First-principles data

We ran r2SCAN+U+rVV10 on Fe4SI6 (C2) and found that its formation energy is -0.4 eV/atom.
When Ta2O3 (R-3) is calculated with DFT-r2SCAN, the formation energy is -2.6 eV/atom.
We ran DFT-r2SCAN on InRhVO6 (P4_2nm) and found that its formation energy is -1.7 eV/atom.
When ZrGe2 (Fddd) is calculated with DFT-r2SCAN, the formation energy is -0.5 eV/atom.
When In2IrO5 (C2/c) is calculated with DFT-r2SCAN, the formation energy is -1.4 eV/atom.
We ran DFT-r2SCAN on BaMoS3 (P-6) and found that its formation energy is -1.5 eV/atom.
We ran r2SCAN+rVV10 on AgCu2PO4 (P-42c) and found that its formation energy is -1.2 eV/atom.
When Sc4Si3 (Pmc2_1) is calculated with DFT-r2SCAN, the formation energy is -0.8 eV/atom.
We ran r2SCAN+rVV10 on Nb3SbS6 (P-6m2) and found that its formation energy is -1.1 eV/atom.
When InGa3Sb4 (I-43m) is calculated with r2SCAN+rVV10, the formation energy is -0.2 eV/atom.
We ran DFT-r2SCAN on α-NaFeO2-type SrHfN2 (R-3m) and found that its formation energy is -1.6 eV/atom.
When InMo2N3 (R-3m) is calculated with DFT-r2SCAN, the formation energy is -0.3 eV/atom.
We ran r2SCAN+rVV10 on LuMgTiH7 (Pm) and found that its formation energy is -0.5 eV/atom.
When ZnNbF6 (P2_1/c) is calculated with DFT-r2SCAN, the formation energy is -2.9 eV/atom.
We ran DFT-r2SCAN on TiMnH (P4/mmm) and found that its formation energy is -0.3 eV/atom.
When Mg7B (P-3m1) is calculated with DFT-r2SCAN, the formation energy is 0.0 eV/atom.
We ran DFT-r2SCAN on K2Ba2SCl4 (C2/m) and found that its formation energy is -2.4 eV/atom.
When Sr3Cd2Pb2 (Immm) is calculated with DFT-r2SCAN, the formation energy is -0.6 eV/atom.
We ran optB86b-vdW on CuBi (P2_1/c) and found that its formation energy is 0.1 eV/atom.
We ran DFT-r2SCAN on CuGaO (C2/m) and found that its formation energy is -1.1 eV/atom.
When Nd2Pd3Sb4 (Pnma) is calculated with r2SCAN+rVV10, the formation energy is -0.9 eV/atom.
We ran DFT-r2SCAN on ZrTiMnFe3 (R3m) and found that its formation energy is -0.2 eV/atom.
We ran DFT-r2SCAN on HfZr3W2Re6 (Cm) and found that its formation energy is -0.4 eV/atom.
We ran DFT-r2SCAN on AcPtBi (P6_3/mmc) and found that its formation energy is -1.1 eV/atom.